compound & space group & system & functional & remark & result \\
\hline
ferberite (FeWO4) & P2/c, monoclinic & (001)-oriented surface, d_slab = 4.9 Å & DFT-r2SCAN & - & net magnetic moment μ 0.7 μ_B/atom \\
elpasolite Rb2NaVF6 & - & - & DFT-r2SCAN & - & DOS near E_F (about ±0.4 eV) 0.419 states/eV per atom; near-E_F spin polarization 100 %; largest local spin magnetic moment μ_spin 1.874 μB \\
Al5Ga3Ge4O20 & P1 & - & OFR2 & doubtful: it includes the strain energy of another functional's geometry & Ga2GeO5–Al2GeO5 mixing energy (Pnnm endmembers as reference) 2.187 meV/atom \\
ScNb2B4 & Immm, orthorhombic & - & DFT-r2SCAN & - & a 3.130 Å; unit-cell edge length b 3.386 Å; length of lattice vector c 14.19 Å; crystal density 6.051 g/cc; average nearest-neighbor distance ⟨d_NN⟩ 2.091 Å; minimum atomic pair distance r_min 1.832 Å \\